{"compound": "amorphous InGaZn4O7 with an amorphous Al2O3 overlayer", "system": "O atom (bonded to 3 Al at 1.88 to 1.95 Å and 1 Zn at 2.22 Å; 5.1 Å from the defect's centre; 0.6 Å into the amorphous Al2O3 from the interface) at an O vacancy (charge 0; 1.0 Å into the amorphous InGaZn4O7 from the interface) in a stack", "method": "HSE06 ΔSCF", "remark": "atoms' shifts narrowly missed their lab check; one small model of the interface; includes a wider rearrangement of the stack; atoms move off their sites", "O 1s XPS peak shift toward higher binding energy from the average position inside the amorphous Al2O3 before the defect is introduced [eV]": 1.56}
{"compound": "amorphous In-Ga-Zn-O (In:Ga:Zn = 4:1:1)", "system": "O atom (of a hydroxyl; neighbours Ga at 2.05 Å (which has 6 O), In at 2.26 Å (5 O), In at 2.34 Å (6 O); H at 0.991 Å; 0.99 Å from the defect) at interstitial H (charge +1; as a hydroxyl; nearest metals Ga at 2.7 Å, In at 2.7 Å, In at 2.8 Å, In at 2.9 Å and In at 3.0 Å)", "method": "LAK ΔSCF on r²SCAN geometries", "remark": "a learned potential made the glass; includes a lasting rearrangement of the glass; without the cell's charged background, about 0.2 eV higher per unit of positive charge", "O 1s core-level binding energy shift relative to the O average in the defect-free film [eV]": 1.83}
{"compound": "hydroxylated monoclinic HfO2(-111), with 2.3 terminal OH and 2.3 bridging OH per nm²", "system": "O atom (in H3OSi; bonded to H and Si, and to Hf of the surface) of the adsorbed product of the step O-SiH2(NEt2)* + H2O → O-SiH2(OH)* + HNEt2 (earlier: SiH2(NEt2)2 binds at O-H and loses NEt2 as HNEt2), coverage 0.76 per nm²", "method": "PBEsol ΔSCF on r²SCAN+rVV10 geometries", "remark": "not checked against measurements; the product may have lower forms", "XPS chemical shift of O 1s vs. O bonded to 2 H in H2O(g) [eV]": -2.14}
{"compound": "amorphous In-Ga-Zn oxide (In:Ga:Zn = 1:3:2)", "system": "O atom (neighbours Ga at 1.87 Å (which has 4 O), Ga at 2.05 Å (3 O), In at 2.23 Å (6 O), In at 2.23 Å (6 O); 3.35 Å from the defect) at an O vacancy holding one H (charge -1; as H on metal; the missing O was bonded to 2 Ga and 1 Zn; nearest metals Ga at 1.6 Å, Zn at 1.7 Å, Ga at 1.9 Å, Ga at 2.9 Å and Zn at 3.4 Å)", "method": "r²SCAN ΔSCF", "remark": "not checked against measurements; a learned potential made the glass; it may ionize in a larger cell; metals trap two of the electrons, and in HSE06 such forms are almost never as stable as charge +1; without the cell's charged background, about 0.2 eV higher per unit of positive charge", "O 1s core-level binding energy shift relative to the O average in the defect-free film [eV]": -0.35}
{"compound": "bare TiN(100)", "system": "O atom (in C11H10Co2O5; bonded to C, and to Ti of the surface; O-C 1.21 Å, O-surface Ti 2.08 Å) of the adsorbed product of the step CCTBA → CO* + C11H10Co2O5* (CCTBA dissociates at its Co-C bond), coverage 0.86 per nm²", "method": "PBEsol ΔSCF on r²SCAN+rVV10 geometries", "remark": "not checked against measurements; the product may have lower forms", "ΔE_B(O 1s) + Φ(adsorbate-free surface), relative to gaseous Co2(CO)6(HC≡CtBu), O bonded to C [eV]": -4.29}
{"compound": "amorphous Ga-Zn oxide (Ga:Zn = 5:1)", "system": "O atom (of a hydroxyl; neighbours Ga at 1.92 Å (which has 4 O), Ga at 2.17 Å (5 O); H at 0.974 Å; 0.97 Å from the defect) at interstitial H (charge -1; as a hydroxyl; nearest metals Ga at 2.5 Å, Ga at 2.8 Å, Ga at 2.8 Å, Ga at 2.8 Å and Zn at 3.2 Å)", "method": "r²SCAN ΔSCF", "remark": "a learned potential made the glass; metals trap two of the electrons; without the cell's charged background, about 0.2 eV higher per unit of positive charge", "O 1s core-level binding energy shift relative to the O average in the defect-free film [eV]": 0.97}
{"compound": "amorphous InGaZn4O7 with an amorphous HfO2 overlayer", "system": "O atom (bonded to 1 Ga at 1.85 Å and 3 Zn at 2.06 to 2.18 Å; 4.9 Å from the defect's centre; 5.9 Å into the amorphous InGaZn4O7 from the other interface) at an O vacancy (charge +2; 5.5 Å into the amorphous InGaZn4O7 from the interface) in a stack", "method": "r²SCAN ΔSCF on HSE06 geometries", "remark": "atoms' shifts narrowly missed their lab check; one small model of the interface; includes a wider rearrangement of the stack", "O 1s binding energy shift with respect to the same atom without the defect [eV]": 0.65}
{"compound": "amorphous In-Ga-Zn-O (In:Ga:Zn = 1:4:1)", "system": "O atom (neighbours Ga at 1.87 Å (which has 3 O), Zn at 2.08 Å (4 O), In at 2.17 Å (5 O), Ga at 2.29 Å (5 O); 2.87 Å from the defect) at an O vacancy holding two H (charge 0; as two H on metals; the missing O was bonded to 3 Ga; nearest metals Ga at 2.1 Å, Ga at 2.3 Å, Ga at 2.9 Å, Zn at 3.0 Å and Ga at 3.2 Å)", "method": "r²SCAN ΔSCF", "remark": "not checked against measurements; a learned potential made the glass; includes a lasting rearrangement of the glass", "O 1s core-level binding energy shift relative to the O average in the defect-free film [eV]": -0.11}
{"compound": "HZO (HfZrO4)", "space_group": "Pc", "system": "W_Hf-La_Hf, polar orthorhombic phase, Hf and Zr in alternate (001) planes, charge +1, atom: O with 1 W at 1.81 Å, 1 Zr at 2.34 Å and 1 La at 2.49 Å, 1.8 Å from the defect", "method": "HSE06 ΔSCF on r²SCAN geometries", "remark": "such values missed their lab check", "O 1s XPS chemical shift vs. the equivalent site in the defect-free crystal [eV]": 1.25, "O 1s BE shift referenced to the mean over O sites in the pristine host [eV]": 1.01}
{"compound": "amorphous In-Ga-Zn-O (In:Ga:Zn = 10:1:1)", "system": "O atom (neighbours Ga at 2.06 Å (which has 4 O), In at 2.18 Å (5 O), In at 2.18 Å (6 O), In at 2.21 Å (6 O); 3.72 Å from the defect) at an O vacancy holding one H (charge -1; as H on metal; the missing O was bonded to 4 In; nearest metals In at 2.0 Å, In at 2.5 Å, In at 2.5 Å, Ga at 2.7 Å and In at 3.2 Å)", "method": "HSE06 ΔSCF on r²SCAN geometries", "remark": "not checked against measurements; a learned potential made the glass; it may ionize in a larger cell; metals trap two of the electrons, and in HSE06 such forms are almost never as stable as charge +1; includes a lasting rearrangement of the glass; without the cell's charged background, about 0.2 eV higher per unit of positive charge", "O 1s core-level binding energy shift relative to the O average in the defect-free film [eV]": 0.27}
{"compound": "hydroxylated (0001) surface of hexagonal La2O3 with 10.0 OH groups per nm²", "system": "O atom (bonded to H and C, and to La of the surface; donating an H bond to O) of intact adsorbed MeOH, adsorbate coverage of 0.83 per nm²", "method": "PBEsol ΔSCF on r²SCAN+rVV10 geometries", "remark": "not checked against measurements; one of several forms of this termination; the surface is metastable, as it has a lower form; a bond of the surface opens; a little less sure, as it converged slowly", "O 1s core-level shift relative to O bonded to H and C in gas-phase methanol [eV]": -2.79}
{"compound": "hydroxylated α-cristobalite SiO2(101) (single silanols, 4.9 OH/nm²)", "system": "O atom (in GeH3O3; bonded to 2 O) of the adsorbed product of the step O-GeH3* + O3 → O-GeH2(OOOH)* (earlier: Ge2H6 binds at O-H and loses GeH3 as GeH4; GeH3 = germyl), adsorbate coverage of 0.61 per nm²", "method": "HSE06 ΔSCF on r²SCAN+rVV10 geometries", "remark": "not checked against measurements; the product may have lower forms; less sure, as electrons probably drifted into a level that the hole pulls down", "ΔE_B(O 1s) vs. gaseous O3 (O bonded to 2 O) [eV]": -6.45}
{"compound": "amorphous In2O3", "system": "O atom (neighbours In at 2.08 Å (which has 5 O), In at 2.16 Å (6 O), In at 2.20 Å (4 O), In at 2.24 Å (5 O); 2.52 Å from the defect) at interstitial H (charge -1; as H on metal; nearest metals In at 1.9 Å, In at 2.0 Å, In at 2.9 Å, In at 3.3 Å and In at 3.4 Å)", "method": "r²SCAN ΔSCF", "remark": "not checked against measurements; a learned potential made the glass; the structure isn't a minimum in HSE06; usually not the lowest form at this charge; without the cell's charged background, about 0.2 eV higher per unit of positive charge", "O 1s core-level binding energy shift relative to the O average in the defect-free film [eV]": 0.15}
{"compound": "amorphous ternary oxide containing indium and gallium in a mole ratio of 1 to 2", "system": "O atom (neighbours Ga at 2.04 Å (which has 5 O), In at 2.14 Å (5 O), In at 2.26 Å (6 O), In at 2.26 Å (5 O); 2.24 Å from the defect) at an O vacancy (charge +2; the missing O was bonded to 3 In and 1 Ga; nearest metals In at 2.3 Å, In at 2.3 Å, Ga at 2.5 Å, In at 2.9 Å and Ga at 3.6 Å)", "method": "LAK ΔSCF on r²SCAN geometries", "remark": "not checked against measurements; a learned potential made the glass; includes a lasting rearrangement of the glass; without the cell's charged background, about 0.2 eV higher per unit of positive charge", "O 1s core-level binding energy shift relative to the O average in the defect-free film [eV]": 0.58}
{"compound": "monoclinic gallium oxide", "system": "F_O-Ca_Ga, charge 0, on the O site with 3 Ga at 1.84 to 1.94 Å and the Ga site with 6 O at 1.94 to 2.07 Å, atom: O with 2 Ga at 1.79 to 1.80 Å and 1 Ca at 2.15 Å, 2.1 Å from the defect", "method": "PBEsol ΔSCF on r²SCAN geometries", "remark": "such values missed their lab check", "O 1s XPS chemical shift vs. the equivalent site in the defect-free crystal [eV]": -0.69, "O 1s BE shift referenced to the mean over O sites in the pristine host [eV]": -0.58}
{"compound": "nitrided SiO2 on Si(110)", "system": "O atom (bonded to 2 Si at 1.62 Å with an angle of 128°; 3.1 Å from the defect's centre; 2.1 Å into the amorphous SiO2 from the interface) at an N dangling bond (backed by two Si) with O in place of the N (charge 0; 0.1 Å into the amorphous SiO2 from the interface) in a stack", "method": "r²SCAN ΔSCF on HSE06 geometries", "remark": "atoms' shifts narrowly missed their lab check; one small model of the interface", "O 1s XPS peak shift toward higher binding energy from the average position inside the amorphous SiO2 before the defect is introduced [eV]": -0.32}
{"compound": "Si2N2O/Si(001) stack", "system": "O atom (bonded to 2 Si at 1.61 to 1.62 Å with an angle of 130°; 3.0 Å from the defect's centre; 1.8 Å into the amorphous Si2N2O from the interface) at a Si dangling bond (backed by three Si) with added F (charge 0; 0.3 Å into the Si from the interface) in a stack", "method": "HSE06 ΔSCF", "remark": "atoms' shifts narrowly missed their lab check; one small model of the interface", "O 1s binding energy shift with respect to the same atom without the defect [eV]": -0.12}
{"compound": "amorphous Al2O3 with an amorphous ZrO2 overlayer", "system": "O atom (bonded to 3 Zr at 2.08 to 2.18 Å; 2.6 Å from the defect's centre; 4.5 Å into the amorphous ZrO2 from the other interface) at an O vacancy (charge 0; 5.5 Å into the amorphous ZrO2 from the interface) in a stack", "method": "PBEsol ΔSCF on HSE06 geometries", "remark": "atoms' shifts narrowly missed their lab check; one small model of the interface", "O 1s binding energy shift with respect to the same atom without the defect [eV]": 0.04, "initial-state O 1s binding energy shift relative to the same atom in the defect-free structure [eV]": 0.14, "final-state term of ΔE_B(O 1s) relative to the same atom in the defect-free model [eV]": -0.10}
{"compound": "amorphous InGaZnO4 with an amorphous Al2O3 overlayer", "system": "O atom (bonded to 1 Al at 1.77 Å, 1 Ga at 1.94 Å and 1 In at 2.19 Å; 2.3 Å from the defect's centre; 0.2 Å into the amorphous InGaZnO4 from the interface) at an O vacancy (charge 0; 0.2 Å into the amorphous InGaZnO4 from the interface) in a stack", "method": "PBEsol ΔSCF on HSE06 geometries", "remark": "atoms' shifts narrowly missed their lab check; one small model of the interface", "O 1s XPS peak shift toward higher binding energy from the average position inside the amorphous InGaZnO4 before the defect is introduced [eV]": -0.10, "initial-state component of the O 1s binding-energy shift, referenced to the average peak position inside the pristine a-InGaZnO4 [eV]": -0.50, "total minus initial-state O 1s BE shift, both measured from the mean line inside the amorphous InGaZnO4 with the defect absent [eV]": 0.40}
{"compound": "m-zirconia", "system": "O_i-Ti_Zr, charge +2, atom: O with 2 O at 1.46 to 1.48 Å, 1 Ti at 2.22 Å and 1 Zr at 2.69 Å, part of the defect", "method": "r²SCAN ΔSCF", "remark": "such values missed their lab check; less sure, as charge may have moved towards the hole", "O 1s BE shift referenced to the mean over O sites in the pristine host [eV]": 5.53, "final-state term of the O 1s CLS (referenced to the mean of all O sites in the defect-free bulk) [eV]": -0.28}
{"compound": "amorphous In-Ga-Zn-O (In:Ga:Zn = 1:1:4)", "system": "hydroxyl's O at interstitial H (charge -1; with two electrons trapped on metals)", "method": "r²SCAN ΔSCF", "remark": "a learned potential made the glass; without the cell's charged background, about 0.2 eV higher per unit of positive charge; most sites may ionize in a larger cell; some sites aren't minima in HSE06; some sites include a lasting rearrangement of the glass; most sites are probably less stable than at charge +1", "average O 1s binding energy shift of the 7 O atoms coordinated by 3 Zn, with respect to the O average in the defect-free film [eV]": 1.12}
{"compound": "SiO2/4H-SiC(11-20)", "system": "O atom (bonded to 1 C at 1.45 Å and 1 Si at 1.68 Å with an angle of 118°; 2.3 Å from the defect's centre; 0.5 Å into the amorphous SiO2 from the interface) at an O vacancy (charge 0; 0.6 Å into the amorphous SiO2 from the interface) in a stack", "method": "PBEsol ΔSCF on HSE06 geometries", "remark": "atoms' shifts narrowly missed their lab check; one small model of the interface", "O 1s binding energy shift with respect to the same atom without the defect [eV]": -0.13, "initial-state O 1s binding energy shift relative to the same atom in the defect-free structure [eV]": 0.02, "final-state term of ΔE_B(O 1s) relative to the same atom in the defect-free model [eV]": -0.15}
{"compound": "o-phase Hf0.5Zr0.5O2(100) on an amorphous SiO2 layer", "system": "O atom (bonded to 1 Si at 1.59 Å and 1 Hf at 2.03 Å with an angle of 119°; 2.6 Å from the defect's centre; 1.1 Å into the amorphous SiO2 from the interface) at an O vacancy with added N (charge +1; 0.6 Å into the orthorhombic Hf0.5Zr0.5O2 from the interface) in a stack", "method": "PBEsol ΔSCF on HSE06 geometries", "remark": "atoms' shifts narrowly missed their lab check; one small model of the interface; the alloy is an ordered stand-in; includes a wider rearrangement of the stack; includes this model's interface dipole", "O 1s BE shift with respect to the mean line of pristine o-Hf0.5Zr0.5O2 [eV]": 0.34, "initial-state term of the O 1s binding-energy shift relative to the average line in the orthorhombic Hf0.5Zr0.5O2 without the defect [eV]": -0.46, "final-state relaxation contribution to the O 1s binding energy shift relative to the average for atoms inside pristine orthorhombic Hf0.5Zr0.5O2 [eV]": 0.80}
{"compound": "sandwich of non-crystalline SiO2 between molybdenum (110) slabs enriched in oxygen by 1.8 atoms per nm²", "system": "O atom (bonded to 2 Si at 1.65 Å with an angle of 123°; 2.9 Å from the defect's centre; 3.3 Å into the amorphous SiO2 from the electrode's outer plane) at C on O's site (1.4 Å outside the electrode's outer plane) in a stack", "method": "LAK ΔSCF on r²SCAN geometries", "remark": "atoms' shifts narrowly missed their lab check; one small model of the interface; the stack has a lower, rebuilt form; the shift's zero is unsure by a few tenths of an eV", "ΔBE(O 1s) vs. the defect-free a-SiO2 average at 3–5.5 Å from the metal [eV]": -0.79}
{"compound": "amorphous ternary oxide containing indium and zinc in a mole ratio of 2 to 1", "system": "O atom (neighbours In at 2.06 Å (which has 5 O), In at 2.12 Å (5 O), In at 2.20 Å (6 O); 2.85 Å from the defect) at interstitial H (charge -1; as H on metal; nearest metals In at 2.0 Å, In at 2.1 Å, In at 2.8 Å, In at 3.0 Å and Zn at 3.0 Å)", "method": "HSE06 ΔSCF on r²SCAN geometries", "remark": "not checked against measurements; a learned potential made the glass; usually not the lowest form at this charge; includes a lasting rearrangement of the glass; without the cell's charged background, about 0.2 eV higher per unit of positive charge", "O 1s core-level binding energy shift relative to the O average in the defect-free film [eV]": -0.44}
{"compound": "amorphous ternary oxide containing indium and gallium in a mole ratio of 2 to 1", "system": "O atom (neighbours In at 2.15 Å (which has 5 O), In at 2.21 Å (5 O), In at 2.22 Å (5 O), In at 2.38 Å (6 O); 2.33 Å from the defect) at an O vacancy (charge 0; the missing O was bonded to 2 In and 1 Ga; nearest metals Ga at 1.6 Å, In at 2.0 Å, In at 2.6 Å, In at 3.1 Å and In at 3.4 Å)", "method": "HSE06 ΔSCF on r²SCAN geometries", "remark": "not checked against measurements; a learned potential made the glass", "O 1s core-level binding energy shift relative to the O average in the defect-free film [eV]": 0.23}
{"compound": "Pt(111)/monoclinic HfO2(010)/Pt(111) stack", "system": "O atom (bonded to 3 Hf at 2.02 to 2.22 Å; 2.6 Å from the defect's centre; 3.7 Å into the monoclinic HfO2(010) from the electrode's outer plane) at interstitial O (1.9 Å into the monoclinic HfO2(010) from the electrode's outer plane) in a stack", "method": "PBEsol ΔSCF on r²SCAN geometries", "remark": "atoms' shifts narrowly missed their lab check; one small model of the interface", "O 1s binding energy shift with respect to the same atom without the defect [eV]": -0.29, "initial-state O 1s binding energy shift relative to the same atom in the defect-free structure [eV]": -0.34, "final-state term of ΔE_B(O 1s) relative to the same atom in the defect-free model [eV]": 0.05}
{"compound": "amorphous In-Ga oxide (In:Ga = 1:1)", "system": "O atom (neighbours Ga at 1.81 Å (which has 4 O), Ga at 1.92 Å (5 O), In at 2.22 Å (5 O); 3.31 Å from the defect) at an O vacancy holding one H (charge -1; as H on metal; the missing O was bonded to 3 In and 1 Ga; nearest metals Ga at 1.5 Å, In at 2.4 Å, In at 2.4 Å, In at 2.5 Å and Ga at 3.6 Å)", "method": "HSE06 ΔSCF on r²SCAN geometries", "remark": "not checked against measurements; a learned potential made the glass; it may ionize in a larger cell; metals trap two of the electrons, and in HSE06 such forms are almost never as stable as charge +1; without the cell's charged background, about 0.2 eV higher per unit of positive charge", "O 1s core-level binding energy shift relative to the O average in the defect-free film [eV]": -0.84}
{"compound": "amorphous In-Ga-Zn-O (In:Ga:Zn = 2:1:2)", "system": "O atom (of a hydroxyl; neighbours In at 2.12 Å (which has 6 O), In at 2.17 Å (5 O); H at 0.970 Å; 0.97 Å from the defect) at interstitial H (charge -1; as a hydroxyl; nearest metals In at 2.6 Å, In at 2.6 Å, Zn at 2.8 Å, In at 2.9 Å and Zn at 3.1 Å)", "method": "LAK ΔSCF on r²SCAN geometries", "remark": "a learned potential made the glass; it may ionize in a larger cell; metals trap two of the electrons, and in HSE06 such forms are almost never as stable as charge +1; without the cell's charged background, about 0.2 eV higher per unit of positive charge", "O 1s core-level binding energy shift relative to the O average in the defect-free film [eV]": 1.52}
{"compound": "amorphous ternary oxide containing indium and zinc in a mole ratio of 1 to 5", "system": "O atom (neighbours Zn at 1.84 Å (which has 4 O), Zn at 1.98 Å (4 O), Zn at 2.05 Å (5 O), In at 2.16 Å (6 O)), defect-free quenched configuration #3", "method": "r²SCAN ΔSCF", "remark": "not checked against measurements; a learned potential made the glass", "O 1s core-level binding energy shift relative to the O average in the defect-free film [eV]": -0.60}
{"compound": "amorphous Ga-Zn oxide (Ga:Zn = 2:1)", "system": "O atom (neighbours Ga at 1.82 Å (which has 4 O), Ga at 1.85 Å (4 O), Zn at 2.07 Å (5 O); 2.41 Å from the defect) at an O vacancy with one H 2.2 Å away (charge -1; as H on metal; the missing O was bonded to 2 Ga and 1 Zn; the metals nearest to the vacant site are Ga at 1.2 Å, Zn at 1.9 Å, Ga at 2.4 Å, Ga at 2.7 Å and Zn at 3.1 Å)", "method": "r²SCAN ΔSCF", "remark": "not checked against measurements; a learned potential made the glass; metals trap two of the electrons; without the cell's charged background, about 0.2 eV higher per unit of positive charge", "O 1s core-level binding energy shift relative to the O average in the defect-free film [eV]": -0.42}
{"compound": "amorphous In-Ga-Zn-O (In:Ga:Zn = 5:1:3)", "system": "O atom (of a hydroxyl; neighbours Zn at 2.04 Å (which has 4 O), Zn at 2.04 Å (4 O), In at 2.26 Å (6 O); H at 0.978 Å; 0.98 Å from the defect) at interstitial H (charge -1; as a hydroxyl; nearest metals Zn at 2.6 Å, In at 2.6 Å, Ga at 2.6 Å, Zn at 2.6 Å and Ga at 2.7 Å)", "method": "LAK ΔSCF on r²SCAN geometries", "remark": "a learned potential made the glass; it may ionize in a larger cell; metals trap two of the electrons, and in HSE06 such forms are almost never as stable as charge +1; includes a lasting rearrangement of the glass; without the cell's charged background, about 0.2 eV higher per unit of positive charge", "O 1s core-level binding energy shift relative to the O average in the defect-free film [eV]": 1.17}